Calculated properties

Q: What does PBEsol+U give for TiSiO4 in P-3m1, #164 (on the lattice of GeSiO4) (remark: doubtful)?
A: The electron effective mass m* is 1.21 m_e.